AM05 gives MnRh (Pm-3m, no. 221) ((110)-plane biaxial strain: +2.4%) a lowest optical phonon frequency at Γ (imaginary shown as negative) of 202.3 cm^-1.
SevenNet-0 (machine-learned potential) gives La2Co4Sb3As (Amm2) a compression modulus of 76 GPa.
WC gives Ca2La4Sn2CN (I4/mmm) a V/N of 26.0 A^3/atom.
hybrid DFT (HSE06) gives CaLaZnNbO6 (P1, no. 1) a compression modulus of 151 GPa.
DFT (r2SCAN) predicts that In2Ga2PAs3 (R3m, no. 160) (pressure: 2 GPa) has a volumetric change of -2.831 %.
DFT (r2SCAN) predicts that KAlC2O6 (R-3, no. 148) has a formation enthalpy of -2.12 eV per atom.
DFT-PBEsol predicts that Pd4InGaAl4 (C2/m, no. 12) (-2% axial strain in the [001] direction) has a density of electronic states g(E) within roughly 0.2 eV on either side of the Fermi level of 0.254 states/eV per atom, an E_strained − E_unstrained of 3.101 meV atom⁻¹ and a uniaxial normal stress (compression negative) of -3.057 GPa.
DFT (r2SCAN) predicts that SiCO2Cl (C2/m, no. 12) has a static relative permittivity of 3.7.
PBEsol+D3(BJ) predicts that GaAl6As7 (R3m, no. 160) has a V/N of 22.3 A^3/atom.
Experimentally, Al2O3 (α (corundum), R-3c) has a band gap of 9.0 eV (approximate value). evGW0@r2SCAN predicts that θ-Al2O3 (C2/m) has a computed direct band gap of 8.150 eV.
MACE-MPA-0 (machine-learned potential) gives EuMg2Au (Cmcm, no. 63) a formation enthalpy of -0.50 eV per atom.
rigid-ion Morse (force field) predicts that B1 strontia (-2.4% strain along [111], no Poisson relaxation) has an E_strained − E_unstrained of 3.535 meV atom⁻¹ and a uniaxial normal stress (compression negative) of -2.791 GPa.